At the MS2 level, SiTi (I4̄m2) (on the lattice of SiGa) shows a density of states within about 0.2 eV of the Fermi level of 0.355 states/eV per atom and a mean Fermi velocity of 4.214 10⁵ m/s.
At the GFN1-xTB (tight binding) level, Ti₅NbC₃N₃ (P3m1) (-3% uniaxial strain along [1-100], other dimensions held) shows an energy relative to the unstrained cell of 11.63 meV/atom and a uniaxial stress, positive in tension of -14.40 GPa.